PET-MAD-S 1.6 (machine-learned potential) run on Sc₆SnGeN (F-43m) finished: compression modulus = 83 GPa
r2SCAN+SOC run on Ta2WMo5N8 (P3m1), P substituting for N (site 3 of 8), 4.17% P finished: DOS within ~0.4 eV of E_F = 0.366 states/eV per atom
r2SCAN+D3(BJ) run on TeS (P2₁2₁2₁), neutral S-on-Te antisite defect (site 2 of 2), 32-atom cell, S-rich finished: defect formation energy = -0.10 eV
AM05 run on Sc2InGaO6 (R-3) finished: Hill shear modulus = 65.40 GPa, modulus of elasticity (Hill average) = 169.5 GPa, elastic modulus C11 = 274.5 GPa, elastic modulus C12 = 124.3 GPa, elastic modulus C13 = 71.36 GPa, elastic modulus C33 = 195.4 GPa
HSE06 run on Ca₂Pt₂Cd, slab model of the (010) surface, about 9 Å thick, with Ni for the outermost Pt finished: DOS within ~0.2 eV of E_F = 0.288 states/eV per atom
r²SCAN run on SrCaSb (I4/mmm), (100) surface, 9.7 Å film finished: E_surf = 0.68 J/m^2
r2SCAN+SOC run on Zr₂WTi₂C₅ (R-3m), substitutional P on the C site (next to 6 Ti), 1 in 20 finished: DOS within ~0.4 eV of E_F = 0.243 states/eV per atom
PBEsol run on Sc₃RuRh₂Ga₃ (P-62m) finished: V/N = 16.1 Å3/atom
PBEsol run on FeMoCo₁₆ (C2/m) finished: DOS within ~0.4 eV of E_F = 1.246 states/eV per atom, spin polarisation near the Fermi level = -43.39 %, maximum zone-centre vibrational frequency of the computational cell = 284.4 cm-1, maximum spin magnetic moment on a single atom = 2.580 Bohr magnetons, FeCo₈–MoCo₈ mixing energy (I4/mmm endmembers as reference) = 10.71 meV per atom
HSE06 run on TiVGe (P4/nmm), (101) surface, 9.5 Å film finished: theoretical band-gap energy = 0.00 eV
HSE06 run on Ga₄SnSb₂Se (I-42m), substitutional Te on the Sb site, 1 in 8 finished: theoretical width of the largest electronic gap close to E_F = 0.426 eV, theoretical HOMO-LUMO energy gap ΔE_HL = 0.000 eV
r²SCAN run on MgTaIr₂ (P4/mmm), neutral Mg-on-Ir antisite defect, 32-atom cell finished: DOS within ~0.4 eV of E_F = 0.534 states/eV per atom
LDA run on HfGaAlTl (F222) (remark: doubtful: it includes the strain energy of another functional's geometry) finished: HfGaAl₂–HfGaTl₂ mixing energy (I4/mmm endmembers as reference) = 3.870 meV per atom
r²SCAN run on YGa₃ (Pm-3m), substitutional La on the Y site, 1 in 8 finished: cell parameter a = 4.273 angstrom, mean distance between the dopant and its 12 nearest neighbours = 3.075 angstrom, change in cell volume per atom = 1.892 %
HSE06 run on Ga₅AlAs₅Sb (Cm), substitutional S on the Sb site, 1 in 4 (remark: doubtful: it includes the strain energy of another functional's geometry) finished: ΔE_sub = 0.09 eV
r²SCAN run on YAsO (Imm2), (100) surface, 7.8 Å film finished: E_surf = 0.85 J/m^2